Within r2SCAN+rVV10, Rb3Ce2ThS6 in C2/m is found to have an electrons per atom (filled shells, Th 5f) of 0.6, a band centre from the Fermi level (filled shells, Th 5f) of -3.70 eV, an electrons per atom (filled shells, S 3p) of 4.8 and a band centre from the Fermi level (filled shells, S 3p) of -4.18 eV.

cubic AgAuCd2 in Fm-3m was studied in DFT-r2SCAN, where its electrons per atom (filled shells, Ag 4d) equals 9.9, its band centre from the Fermi level (filled shells, Ag 4d) equals -5.20 eV, its electrons per atom (filled shells, Au 5d) equals 9.8, its band centre from the Fermi level (filled shells, Au 5d) equals -4.77 eV, its electrons per atom (filled shells, Cd 4d) equals 10 and its band centre from the Fermi level (filled shells, Cd 4d) equals -9.44 eV.

monoclinic Tl4OBrF in P21/m was studied in r2SCAN+rVV10, where its electrons per atom (filled shells, Tl 6s) equals 1.7, its band centre from the valence band top (filled shells, Tl 6s) equals -3.70 eV, its electrons per atom (filled shells, Tl 6p) equals 0.8, its band centre from the valence band top (filled shells, Tl 6p) equals -2.67 eV, its electrons per atom (filled shells, O 2p) equals 4.9 and its band centre from the valence band top (filled shells, O 2p) equals -1.78 eV.

monoclinic Rb2PaNpSe4 in P2/m was studied in r2SCAN+rVV10, where its electrons per atom (filled shells, Np 5f) equals 4.2, its band centre from the Fermi level (filled shells, Np 5f) equals -1.37 eV, its electrons per atom (filled shells, Se 4p) equals 4.7 and its band centre from the Fermi level (filled shells, Se 4p) equals -3.75 eV.